DFT results

| compound | case | method | remark | result |
|---|---|---|---|---|
| isolated Sc⁰–Te⁰ atom pair | lowest state found, head-on (180° c.m. scattering), c.m. energies | scalar-relativistic r2SCAN | not checked against measurements | r_min at 1 eV 1.927 Å; r_min at 3 eV 1.856 Å; r_min at 10 eV 1.690 Å; r_min at 30 eV 1.449 Å; r_min at 100 eV 1.144 Å; r_min at 300 eV 0.863 Å |
| isolated Co⁰–Y⁰ atom pair | lowest state found, head-on (180° c.m. scattering), c.m. energies | scalar-relativistic LDA | not checked against measurements | r_min at 1 eV 1.482 Å; r_min at 3 eV 1.442 Å; r_min at 10 eV 1.345 Å; r_min at 30 eV 1.197 Å; r_min at 100 eV 0.989 Å; r_min at 300 eV 0.793 Å |
| an isolated pair of neutral Ar and Ca atoms | lowest electronic state found, head-on collision, by centre-of-mass energy | scalar-relativistic r2SCAN | not checked against measurements | r_min at 1 eV 2.332 Å; r_min at 3 eV 2.001 Å; r_min at 10 eV 1.662 Å; r_min at 30 eV 1.338 Å; r_min at 100 eV 0.979 Å; r_min at 300 eV 0.724 Å |
| isolated Co⁰–Rb⁰ atom pair | lowest state found, head-on (180° c.m. scattering), c.m. energies | scalar-relativistic LDA | not checked against measurements | r_min at 1000 eV 0.581 Å; r_min at 3000 eV 0.4033 Å |
| isolated S⁰–In⁰ atom pair | lowest state found, head-on (180° c.m. scattering), c.m. energies | scalar-relativistic MP2 | not checked against measurements | r_min at 1 eV 1.751 Å; r_min at 3 eV 1.681 Å; r_min at 10 eV 1.529 Å; r_min at 30 eV 1.314 Å; r_min at 100 eV 1.035 Å; r_min at 300 eV 0.802 Å |
| an isolated pair of neutral Cd and Hf atoms | lowest electronic state found, head-on collision, by centre-of-mass energy | scalar-relativistic LDA | not checked against measurements | r_min at 300 eV 0.960 Å; r_min at 1000 eV 0.726 Å; r_min at 3000 eV 0.535 Å |
| isolated N⁰–K⁰ atom pair | lowest state found, head-on (180° c.m. scattering), c.m. energies | scalar-relativistic ωB97M-V | not checked against measurements | r_min at 1000 eV 0.334 Å; r_min at 3000 eV 0.2022 Å |
| an isolated pair of neutral He and Ga atoms | lowest electronic state found, head-on collision, by centre-of-mass energy | scalar-relativistic Hartree-Fock | not checked against measurements | r_min at 1000 eV 0.2271 Å; r_min at 3000 eV 0.128 Å |
| isolated Rh⁰–Ba⁰ atom pair | lowest state found, head-on (180° c.m. scattering), c.m. energies | scalar-relativistic LDA | not checked against measurements | r_min at 1 eV 1.732 Å; r_min at 3 eV 1.689 Å; r_min at 10 eV 1.583 Å; r_min at 30 eV 1.421 Å; r_min at 100 eV 1.194 Å; r_min at 300 eV 0.971 Å |
| isolated system of two neutral ruthenium atoms | lowest state found, head-on (180° c.m. scattering), c.m. energies | scalar-relativistic MP2 | not checked against measurements; less sure, as one determinant describes the pair poorly | r_min at 3000 eV 0.4877 Å |
| isolated O⁰–Ga⁰ atom pair | lowest state found, head-on (180° c.m. scattering), c.m. energies | scalar-relativistic Hartree-Fock | not checked against measurements | r_min at 1 eV 1.406 Å; r_min at 3 eV 1.333 Å; r_min at 10 eV 1.198 Å; r_min at 30 eV 1.027 Å; r_min at 100 eV 0.796 Å; r_min at 300 eV 0.580 Å |
| isolated He⁰–F⁰ atom pair | lowest state found, head-on (180° c.m. scattering), c.m. energies | scalar-relativistic PBE0 | not checked against measurements | r_min at 1 eV 1.375 Å; r_min at 3 eV 1.122 Å; r_min at 10 eV 0.831 Å; r_min at 30 eV 0.563 Å; r_min at 100 eV 0.3812 Å; r_min at 300 eV 0.2484 Å |
| isolated Mn⁰–Ga⁰ atom pair | lowest state found, head-on (180° c.m. scattering), c.m. energies | scalar-relativistic ωB97M-V | not checked against measurements | r_min at 1000 eV 0.532 Å; r_min at 3000 eV 0.3778 Å |
| isolated Ru⁰–Os⁰ atom pair | lowest state found, head-on (180° c.m. scattering), c.m. energies | scalar-relativistic MP2 | not checked against measurements; lacks spin-orbit coupling, which matters here; far from CCSD(T), as second order isn't enough | r_min at 1 eV 1.642 Å; r_min at 3 eV 1.605 Å; r_min at 10 eV 1.514 Å |
| an isolated pair of neutral Si and I atoms | lowest electronic state found, head-on collision, by centre-of-mass energy | scalar-relativistic ωB97M-V | not checked against measurements | r_min at 1 eV 1.869 Å; r_min at 3 eV 1.791 Å; r_min at 10 eV 1.624 Å; r_min at 30 eV 1.393 Å; r_min at 100 eV 1.076 Å; r_min at 300 eV 0.808 Å |
| isolated Cl⁰–Cu⁰ atom pair | lowest state found, head-on (180° c.m. scattering), c.m. energies | scalar-relativistic Hartree-Fock | not checked against measurements | r_min at 1000 eV 0.4912 Å; r_min at 3000 eV 0.3276 Å |